Computed values

formula  space group  case  method  result
FeCo6Ni2  No. 12  -  EAM (force field)  volume 11 Å³ per atom
Ta7Mo  No. 10  niobium atom occupying a tantalum lattice site (site 2 of 4), 1 in 28  r²SCAN  density of states within about 0.4 eV of the Fermi level 1.156 states/eV per atom
Fe5Ir  No. 65  (010) facet, 17.3 Å film  GGA-PBEsol  net moment 2.3 μB per atom
ScAg8Zn2  No. 12  (110) facet, 4.0 Å film  r²SCAN  work function 4.3 eV
SrLaCuTe3  P-1  neutral Sr vacancy, 36-atom cell  WC  calculated widest gap near the Fermi level 0.571 eV; calculated gap between filled and empty levels 0.000 eV
MgRuNiAl  No. 216  (110) facet, 8.4 Å film  optB86b-vdW  work function 4.5 eV
Sc4PtNi2Au  No. 166  (10-10) facet, 3.9 Å film  r²SCAN  mean distance to the nearest neighbour 2.548 Å; distance between the film's outermost nuclei 2.808 Å; shortest distance between two atoms 2.325 Å
In5GaP3As3  No. 8  neutral vacant arsenic site (site 2 of 3), 36-atom cell  HSE  calculated widest gap near the Fermi level 1.041 eV; calculated gap between filled and empty levels 0.000 eV